DFT results

Q: What does r2SCAN+rVV10 give for tetraisopropoxohafnium adsorbed on a full inhibitor layer of aniline (bound by aniline + OH* → C6H6N* + H2O; 4.2 per nm²), less one molecule per cell, on amorphous HfO₂ with 6.7 OH/nm² (cell footprint 1.19 nm²) (remark: crowded by its periodic images; one patch of a glass that a learned potential made)?
A: The d(Hf_mol···H_inh), shortest is 3.06 Å, the z(Hf, precursor) − z(top heavy atom, undisturbed layer) is 1.5 Å and the Bader net charge of the adsorbate is -0.01 e.

Task: estimate the r2SCAN+rVV10 result for the reaction O-H* + Ta(NtBu)(NMe2)3 → O-Ta(NHtBu)(NMe2)3* (Ta(NtBu)(NMe2)3 = (tert-butylimido)tris(dimethylamido)tantalum) at a full inhibitor layer of (dimethylamino)trimethylsilane (bound by SiMe3(NMe2) + H* → SiC3H9* + C2H7N; 2.8 per nm²), less one molecule per cell, on amorphous SiO₂ with 4.1 OH/nm² (cell footprint 1.45 nm²) (remark: one patch of a glass that a learned potential made; the slab has a lower form).
Answer: Bader atomic charge of the O atom taking part in the reaction, at the transition state -1.58 e, Bader atomic charge of the H atom taking part in the reaction, at the transition state 0.50 e, Bader atomic charge of the Ta atom taking part in the reaction, at the transition state 2.57 e and Bader atomic charge of the N atom taking part in the reaction, at the transition state -1.33 e